{"formula": "Ag3AlB8", "sg": "P6/mmm", "xc": "DFT (PBEsol)", "heat of formation [eV atom⁻¹]": 0.34}
{"formula": "CuPt3", "sg": "Pmmm", "xc": "DFT-LDA", "heat of formation [eV atom⁻¹]": -0.05}
{"formula": "PbHg3Se2Te2", "sg": "Cm", "xc": "DFT (PBEsol)", "heat of formation [eV atom⁻¹]": -0.18}
{"formula": "ordered MgSe0.5S1.5", "sg": "Pm", "xc": "DFT (PBEsol)", "remark": "doubtful: it relaxed to a cell whose proportions differ from the given one's by over 8%", "heat of formation [eV atom⁻¹]": -0.83}
{"formula": "LiCuTe", "sg": "F-43m", "xc": "SG4", "heat of formation [eV atom⁻¹]": -0.43}
{"formula": "In3PAsSb", "sg": "Cm", "xc": "SOGGA", "heat of formation [eV atom⁻¹]": -0.07}
{"formula": "LaAgSb", "sg": "I41md", "xc": "r2SCAN+rVV10+SOC", "remark": "doubtful: it includes the strain energy of another functional's geometry", "heat of formation [eV atom⁻¹]": -0.84}
{"formula": "RbSbO2", "sg": "C2/c", "xc": "r2SCAN meta-GGA", "heat of formation [eV atom⁻¹]": -1.69}
{"formula": "LaPdZnGe2", "sg": "I-4m2", "xc": "optB88-vdW", "heat of formation [eV atom⁻¹]": -0.66}
{"formula": "ZrWO4", "sg": "Cmmm", "xc": "OFR2", "heat of formation [eV atom⁻¹]": -2.53}
{"formula": "POBr", "sg": "P4/nmm", "xc": "DFT-LDA", "remark": "doubtful: it includes the strain energy of another functional's geometry", "heat of formation [eV atom⁻¹]": -0.84}
{"formula": "Y2BiTe", "sg": "R-3m", "xc": "MS-PBEl", "heat of formation [eV atom⁻¹]": -1.21}
{"formula": "TiCoIrAl", "sg": "Pmmm", "xc": "DFT (PBEsol)", "heat of formation [eV atom⁻¹]": -0.73}
{"formula": "ZrNb3C4", "sg": "Pmmm", "xc": "PET-OMat-S (machine-learned potential)", "heat of formation [eV atom⁻¹]": -0.63}
{"formula": "BP", "sg": "P63/mmc", "xc": "WC", "heat of formation [eV atom⁻¹]": 0.63, "experiment": "BP (cubic, F-43m): formation enthalpy -27.6 kcal/mol, or -0.598 eV/atom (298 K)"}
{"formula": "BeAg2HfTe3Se", "sg": "P1", "xc": "SCAN+rVV10", "remark": "doubtful: it includes the strain energy of another functional's geometry", "heat of formation [eV atom⁻¹]": -0.39}
{"formula": "ordered CaSe0.8Te0.2", "sg": "I4/m", "xc": "HSE06 hybrid DFT", "heat of formation [eV atom⁻¹]": -2.12}
{"formula": "HgZn3STe3", "sg": "R3m", "xc": "MACE-MPA-0 (machine-learned potential)", "heat of formation [eV atom⁻¹]": -0.42}
{"formula": "YAgO2", "sg": "P2/m", "xc": "rev-vdW-DF2", "remark": "doubtful: it includes the strain energy of another functional's geometry", "heat of formation [eV atom⁻¹]": -2.36}
{"formula": "ScHfTi2N4", "sg": "P2/m", "xc": "SevenNet-l3i5 (machine-learned potential)", "heat of formation [eV atom⁻¹]": -1.84}
{"formula": "Y2In2Se3S3", "sg": "P1", "xc": "r2SCAN meta-GGA", "heat of formation [eV atom⁻¹]": -1.47}
{"formula": "TeO2", "sg": "P42/mbc", "xc": "HSE06+D3(BJ)", "heat of formation [eV atom⁻¹]": -0.93, "experiment": "TeO2 (P41212): formation enthalpy -77.69 kcal/mol (298 K)"}
{"formula": "HfZr3Ir4As4", "sg": "P-43m", "xc": "DFT (PBEsol)", "heat of formation [eV atom⁻¹]": -0.90}
{"formula": "Ti2Hf3WC3", "sg": "P3m1", "xc": "PET-OMAD-S (machine-learned potential)", "heat of formation [eV atom⁻¹]": -0.60}
{"formula": "In2Al2PAs3", "sg": "P3m1", "xc": "rev-vdW-DF2", "heat of formation [eV atom⁻¹]": -0.33}
{"formula": "Ag2RuBr6", "sg": "Fm-3m", "xc": "SevenNet-l3i5 (machine-learned potential)", "remark": "not the ground state", "heat of formation [eV atom⁻¹]": -0.18}
{"formula": "BAl2P2As", "sg": "P3m1", "xc": "DFT-LDA", "heat of formation [eV atom⁻¹]": -0.19}
{"formula": "Ra2CdSeO6", "sg": "Fm-3m", "xc": "r2SCAN meta-GGA", "heat of formation [eV atom⁻¹]": -1.81}
{"formula": "SrW2O6", "sg": "C2/m", "xc": "rMS-RPBEl", "remark": "doubtful: it includes the strain energy of another functional's geometry", "heat of formation [eV atom⁻¹]": -2.14}
{"formula": "ordered Ti0.2Hf0.8", "sg": "R-3m", "xc": "DFT (PBEsol)", "heat of formation [eV atom⁻¹]": 0.16}
{"formula": "CaS2O6", "sg": "R3", "xc": "r2SCAN+D3(BJ)", "heat of formation [eV atom⁻¹]": -1.89}
{"formula": "Al4TiO8", "sg": "C2/m", "xc": "SevenNet-0 (machine-learned potential)", "heat of formation [eV atom⁻¹]": -3.05}